Calculated properties

r2SCAN on HSE06 geometries predicts that the V_O–V_O complex in α-aluminum(III) oxide (charge -1, spin 1/2, about Ci symmetry, nucleus: Al with 5 O at 1.88 to 2.01 Å, 2.82 Å from the atom with the most spin, mean of 2 alike) has an aluminum-27 nuclear quadrupole coupling eQV_zz/h of -6.35 MHz and a net unpaired spin inside the atomic Voronoi polyhedron of 0.163 electrons.
PBEsol on HSE06 geometries gives C on N's site in wurtzite AlN [P63mc] (charge 0, spin 1/2, about Cs symmetry, nucleus: Al with 4 N at 1.89 to 1.91 Å, 2.98 Å from the atom with the most spin) an aluminum-27 nuclear quadrupole coupling eQV_zz/h of 2.76 MHz and a net unpaired spin inside the atomic Voronoi polyhedron of 0.001 electrons.